Simulation summary

## parallel-stacked bilayer H-MoTe2 sliding from AbA BcB to AbA CaC, under -2% biaxial strain, stacking listed bottom to top, anions in uppercase
optB86b-vdW results
remark: not checked against measurements; sensitive to the choice of valence shells
interlayer binding energy: 24.93 meV/Å²
sliding barrier: 19.71 meV per unit cell
sliding barrier per area: 1.914 meV/Å²
peak interlayer shear stress: 488 MPa

## surface-aminated monoclinic HfO2(001) with 3.8 × 10¹⁴ bridging NH2/cm² and 3.8 × 10¹⁴ bridging OH/cm², after adsorption of 5.7 × 10¹⁴ HCl/cm², removal of one surface atom as H2O(g), A = 1.05 nm² per surface cell
rev-vdW-DF2//r²SCAN+rVV10 results
remark: not checked against measurements; a rebuilt layer, which a real surface needn't reach; an upper bound; the starting surface has a lower form
removal energy (at the easiest site found, with any ligands taken from the surface): 1.53 eV

## gaseous titanium tetrachloride (TiCl4), Cl atom (bonded to Ti; one of 4 alike), isolated-molecule calculation
r²SCAN+rVV10 results
bond length Cl-Ti: 2.17 Å

## GaAs, substitutional Cl impurity at the As site (ClAs), charge 0, atom: Ga with 3 As at 2.40 to 2.44 Å and 1 Cl at 2.41 Å, 2.4 Å from the defect
HSE06 ΔSCF on r²SCAN geometries results
remark: such values missed their lab check, which had only other elements; one k-point can split like atoms by about 0.3 eV
core-level Ga 2p binding-energy shift (relative to the perfect crystal): 0.51 eV

## H/Ni(110) with 11.8 H atoms nm⁻² adsorbed on the originally clean surface, reaction H(g) → H(surface), A = 0.68 nm² per surface cell
RPBE//r²SCAN+rVV10 results
remark: r2SCAN+rVV10 missed its lab check; its electronic state is in doubt
mean reaction energy (from zero up to this coverage): -2.54 eV

## imidazole adsorbed on bare β-Mo2N(001), coverage 0.69 per nm², intact
vdW-DF2 results
remark: the surface is metastable, as it has a lower form
shortest bond from adsorbate N to surface Mo: 2.21 Å

## gas-phase reaction MoCl5(SH) → MoCl5 + SH
PBE0-D3(BJ) results
Mo-S distance to the leaving ligand in the reactant: 2.350 Å
total Wiberg-Mayer bond order to the leaving ligand: 1.14
relaxed force constant of the bond that breaks: 188 N/m
Bader charge on the leaving ligand in the reactant: -0.15 e
electronic dissociation energy to unrelaxed fragments: 174 kJ/mol

## Ti (space group P63/mmc), migration of the H interstitial, at the top of the highest barrier on the 3D diffusion pathway, 3 Ti neighboring H
r²SCAN results
shortest H-Ti distance: 1.77 Å
distance of H from the nearest ideal Ti site: 1.62 Å
length of H's hop: 1.83 Å